First-principles data

Within PET-OMat-S (machine-learned potential), ordered Hf0.5Zr0.5Fe2 (F-43m) (on the lattice of HfFe4Pd) is found to have a shear modulus (VRH average) of 69.53 GPa, an E_VRH of 171.0 GPa, a stiffness matrix element C11 of 186.8 GPa, a stiffness matrix element C12 of 64.76 GPa, a stiffness matrix element C44 of 75.88 GPa and a Hill-averaged Poisson ratio of 0.230.
SrCd3Al2 (P6/mmm) was studied in SevenNet-0 (machine-learned potential), where its shear modulus (VRH average) equals 12.94 GPa, its E_VRH equals 35.61 GPa, its stiffness matrix element C11 equals 57.85 GPa, its stiffness matrix element C12 equals 35.29 GPa, its stiffness matrix element C13 equals 40.83 GPa and its stiffness matrix element C33 equals 94.66 GPa.
Cu2AgCo2 (R-3m) was studied in EAM (force field), where its shear modulus (VRH average) equals 40.43 GPa, its E_VRH equals 110.5 GPa, its stiffness matrix element C11 equals 202.0 GPa, its stiffness matrix element C12 equals 106.1 GPa, its stiffness matrix element C13 equals 95.87 GPa and its stiffness matrix element C33 equals 241.8 GPa.
Within GGA-PBEsol, ScLuCs2Te4 (R-3m) is found to have a shear modulus (VRH average) of 18.51 GPa, an E_VRH of 46.39 GPa, a stiffness matrix element C11 of 54.17 GPa, a stiffness matrix element C12 of 15.50 GPa and a stiffness matrix element C13 of 20.31 GPa.
BiAuAs (P213) was studied in PET-OMAD-S (machine-learned potential), where its shear modulus (VRH average) equals 22.08 GPa, its E_VRH equals 60.88 GPa, its stiffness matrix element C11 equals 118.3 GPa, its stiffness matrix element C12 equals 66.08 GPa, its stiffness matrix element C44 equals 19.75 GPa and its Hill-averaged Poisson ratio equals 0.379.
Ga2AgS3Br (Cm) was studied in PET-MAD-S 1.6 (machine-learned potential), where its shear modulus (VRH average) equals 16.77 GPa, its E_VRH equals 43.43 GPa, its Hill-averaged Poisson ratio equals 0.295, its longitudinal sound speed in the polycrystalline material equals 3.706 km/s, its speed of sound (shear waves, polycrystal) equals 1.998 km/s and its Debye temperature from elastic constants equals 230.5 K.
Within GGA-PBEsol, In3PAs2 (I-4m2) is found to have a shear modulus (VRH average) of 27.92 GPa, an E_VRH of 72.34 GPa, a stiffness matrix element C11 of 102.3 GPa, a stiffness matrix element C12 of 28.11 GPa, a stiffness matrix element C13 of 46.70 GPa and a stiffness matrix element C33 of 82.66 GPa.
CoPtMo (Cmmm) was studied in SevenNet-l3i5 (machine-learned potential), where its shear modulus (VRH average) equals 60.17 GPa, its E_VRH equals 166.0 GPa, its Hill-averaged Poisson ratio equals 0.380, its longitudinal sound speed in the polycrystalline material equals 4.730 km/s, its speed of sound (shear waves, polycrystal) equals 2.084 km/s and its Debye temperature from elastic constants equals 290.7 K.
Ag2Co4WTi (P-4m2) was studied in MACE-MPA-0 (machine-learned potential), where its shear modulus (VRH average) equals 60.57 GPa, its E_VRH equals 162.3 GPa, its stiffness matrix element C11 equals 223.2 GPa, its stiffness matrix element C12 equals 177.9 GPa, its stiffness matrix element C13 equals 127.5 GPa and its stiffness matrix element C33 equals 218.1 GPa.
VTiO4 (Pmmm) was studied in MACE-MPA-0 (machine-learned potential), where its shear modulus (VRH average) equals 78.68 GPa, its E_VRH equals 207.6 GPa, its largest normal-mode wavenumber at the simulation cell's Brillouin-zone center equals 731.2 cm-1, its energy relative to the ordered I41md structure equals -0.745 meV per atom, its Hill-averaged Poisson ratio equals 0.320 and its longitudinal sound speed in the polycrystalline material equals 8.334 km/s.
Within HSE12s, YCoC (P42/mmc) (remark: doubtful) is found to have a shear modulus (VRH average) of 60.61 GPa, an E_VRH of 156.2 GPa, a stiffness matrix element C11 of 297.6 GPa, a stiffness matrix element C12 of 44.55 GPa, a stiffness matrix element C13 of 56.93 GPa and a stiffness matrix element C33 of 206.0 GPa.
Within SevenNet-l3i5 (machine-learned potential), LiAg4 (Immm) is found to have a shear modulus (VRH average) of 15.67 GPa, an E_VRH of 43.82 GPa, a Hill-averaged Poisson ratio of 0.398, a longitudinal sound speed in the polycrystalline material of 3.334 km/s, a speed of sound (shear waves, polycrystal) of 1.372 km/s and a Debye temperature from elastic constants of 178.1 K.